DFT results

r²SCAN + SOC gives CB electrons in monoclinic YP₃O₉ in #9 a highest power factor over relaxation time (300 K) of 3.1 ×10¹⁰ W/(m K² s), a highest power factor over relaxation time (600 K) of 8.5 ×10¹⁰ W/(m K² s) and a highest power factor over relaxation time (900 K) of 15 ×10¹⁰ W/(m K² s).

HSE06 + SOC gives CB electrons in orthorhombic Ga₂S₃ in #44 a highest power factor over relaxation time (with a coefficient of at least 100 microvolt per K, 300 K) of 2.1 ×10¹⁰ W/(m K² s) and a highest power factor over relaxation time (with a coefficient of at least 100 microvolt per K, 600 K) of 6.7 ×10¹⁰ W/(m K² s).

HSE06 + SOC predicts that CB electrons in monoclinic MgWO₄ in #13 has a highest power factor over relaxation time (300 K) of 11 ×10¹⁰ W/(m K² s), a highest power factor over relaxation time (600 K) of 24 ×10¹⁰ W/(m K² s) and a highest power factor over relaxation time (900 K) of 31 ×10¹⁰ W/(m K² s).

HSE06 + SOC predicts that electrons in TlSe-type InGaSe2 in I4/mcm has a highest power factor over relaxation time (with a coefficient of at least 100 microvolt per K, 300 K) of 2.5 ×10¹⁰ W/(m K² s), a highest power factor over relaxation time (with a coefficient of at least 100 microvolt per K, 600 K) of 8.6 ×10¹⁰ W/(m K² s) and a highest power factor over relaxation time (with a coefficient of at least 100 microvolt per K, 900 K) of 19 ×10¹⁰ W/(m K² s).

r²SCAN + SOC gives CB electrons in fluorite-type HgF₂ a highest power factor over relaxation time (300 K) of 2.3 ×10¹⁰ W/(m K² s), a highest power factor over relaxation time (600 K) of 6.4 ×10¹⁰ W/(m K² s) and a highest power factor over relaxation time (900 K) of 12 ×10¹⁰ W/(m K² s).

HSE06 + SOC predicts that p-type conduction in monoclinic K₂WO₄ in #12 has a highest power factor over relaxation time (300 K) of 5.4 ×10¹⁰ W/(m K² s), a highest power factor over relaxation time (600 K) of 8.1 ×10¹⁰ W/(m K² s) and a highest power factor over relaxation time (900 K) of 9.3 ×10¹⁰ W/(m K² s).

r²SCAN + SOC gives CB electrons in tetragonal K₂UGeO₆ in #84 (remark: The electrons are so heavy that they may hop rather than move in bands, which the calculation assumes) a highest power factor over relaxation time (300 K) of 0.14 ×10¹⁰ W/(m K² s), a highest power factor over relaxation time (600 K) of 0.077 ×10¹⁰ W/(m K² s) and a highest power factor over relaxation time (900 K) of 0.079 ×10¹⁰ W/(m K² s).

HSE06 + SOC predicts that CB electrons in tetragonal Ba₂ZnGe₂O₇ in #113 has a highest power factor over relaxation time (300 K) of 2.6 ×10¹⁰ W/(m K² s), a highest power factor over relaxation time (600 K) of 7.1 ×10¹⁰ W/(m K² s) and a highest power factor over relaxation time (900 K) of 13 ×10¹⁰ W/(m K² s).

r²SCAN + SOC gives p-type conduction in wurtz-stannite AgCd₂GaSe₄ (remark: The undoped crystal's own electrons and holes change the coefficient by 10 μV/K or more up to 10¹⁸ per cm³ at 900 K, and the second set's often at heavier doping and lower temperature too. Those values hang on the gap, and on giving electrons and holes the same relaxation time. r2SCAN usually makes a gap too narrow. HSE06 gives these bands a gap of 1.46 eV) a highest power factor over relaxation time (300 K) of 5.0 ×10¹⁰ W/(m K² s), a highest power factor over relaxation time (600 K) of 14 ×10¹⁰ W/(m K² s) and a highest power factor over relaxation time (900 K) of 24 ×10¹⁰ W/(m K² s).

HSE06 + SOC predicts that CB electrons in triclinic ZnIn₂Se₂S₂ in #1 has a highest power factor over relaxation time (300 K) of 1.7 ×10¹⁰ W/(m K² s), a highest power factor over relaxation time (600 K) of 4.7 ×10¹⁰ W/(m K² s) and a highest power factor over relaxation time (900 K) of 8.3 ×10¹⁰ W/(m K² s).

HSE06 + SOC gives p-type conduction in B1 BaO a highest power factor over relaxation time (300 K) of 29 ×10¹⁰ W/(m K² s), a highest power factor over relaxation time (600 K) of 82 ×10¹⁰ W/(m K² s) and a highest power factor over relaxation time (900 K) of 130 ×10¹⁰ W/(m K² s).

HSE06 + SOC predicts that CB electrons in triclinic CaSn₂O₅ in #2 has a highest power factor over relaxation time (300 K) of 2.4 ×10¹⁰ W/(m K² s), a highest power factor over relaxation time (600 K) of 6.6 ×10¹⁰ W/(m K² s) and a highest power factor over relaxation time (900 K) of 12 ×10¹⁰ W/(m K² s).

HSE06 + SOC gives CB electrons in coulsellite (Na₃CaMg₃AlF₁₄) a highest power factor over relaxation time (300 K) of 3.2 ×10¹⁰ W/(m K² s), a highest power factor over relaxation time (600 K) of 8.7 ×10¹⁰ W/(m K² s) and a highest power factor over relaxation time (900 K) of 15 ×10¹⁰ W/(m K² s).

HSE06 + SOC gives CB electrons in orthorhombic SrY₂GeN₄ in #63 a highest power factor over relaxation time (300 K) of 3.8 ×10¹⁰ W/(m K² s), a highest power factor over relaxation time (600 K) of 12 ×10¹⁰ W/(m K² s) and a highest power factor over relaxation time (900 K) of 24 ×10¹⁰ W/(m K² s).

r²SCAN + SOC predicts that p-type conduction in monoclinic Zn(HSeO₃)₂·2H₂O in #14 (remark: The holes are so heavy that they may hop rather than move in bands, which the calculation assumes) has a highest power factor over relaxation time (300 K) of 11 ×10¹⁰ W/(m K² s), a highest power factor over relaxation time (600 K) of 10 ×10¹⁰ W/(m K² s) and a highest power factor over relaxation time (900 K) of 11 ×10¹⁰ W/(m K² s).

HSE06 + SOC gives p-type conduction in rhombohedral BiInTe₂ in #160 a highest power factor over relaxation time (with a coefficient of at least 100 microvolt per K, 600 K) of 39 ×10¹⁰ W/(m K² s) and a highest power factor over relaxation time (with a coefficient of at least 100 microvolt per K, 900 K) of 77 ×10¹⁰ W/(m K² s).